| Formula | Symmetry | Method | Result |
|---|---|---|---|
| Al2SbAs | P-4m2 | PBE | C13 41.20 GPa; C33 88.08 GPa; C44 42.26 GPa; Poisson's ratio (Hill) 0.254; estimated Vickers hardness (empirical correlation) 5.065 GPa; aggregate compressional wave velocity VP 5.106 km s⁻¹ |
| ordered In₀.₅Al₀.₅N | P3m1, no. 156 | r2SCAN | C13 101.2 GPa; C33 337.5 GPa; C44 64.07 GPa; Poisson's ratio (Hill) 0.297; estimated Vickers hardness (empirical correlation) 11.86 GPa; aggregate compressional wave velocity VP 7.069 km s⁻¹ |
| Al₅ScN₆ | P3m1, no. 156 | PBEsol | C13 114.5 GPa; C33 314.2 GPa; C44 65.89 GPa; Poisson's ratio (Hill) 0.299; aggregate compressional wave velocity VP 9.610 km s⁻¹; transverse acoustic velocity vT in polycrystalline form 5.146 km s⁻¹ |
| ordered Mg₀.₅Zn₀.₅SnO₃ | R3, no. 146 | PBEsol | C13 89.64 GPa; C33 219.1 GPa; C44 49.42 GPa; Poisson's ratio (Hill) 0.320; aggregate compressional wave velocity VP 6.240 km s⁻¹; transverse acoustic velocity vT in polycrystalline form 3.208 km s⁻¹ |
| ordered In₀.₂₅Ga₀.₇₅Se₀.₅S₀.₅ | P3m1, no. 156 | r²SCAN+D4 | C13 9.42 GPa; C33 32.80 GPa; C44 8.68 GPa |
| ScMgS₂I | I4̄m2, no. 119 | LDA | C13 52.92 GPa; C33 93.20 GPa; C44 11.29 GPa; Poisson's ratio (Hill) 0.415; aggregate compressional wave velocity VP 4.666 km s⁻¹; transverse acoustic velocity vT in polycrystalline form 1.778 km s⁻¹ |
| PbGeC₂ | P4̄m2, no. 115 | PBEsol | C13 95.13 GPa; C33 224.9 GPa; C44 117.0 GPa; Poisson's ratio (Hill) 0.225; aggregate compressional wave velocity VP 5.551 km s⁻¹; transverse acoustic velocity vT in polycrystalline form 3.305 km s⁻¹ |
| K2BrI | P4/mmm | PBE | C13 4.32 GPa; C33 26.93 GPa; C44 4.31 GPa |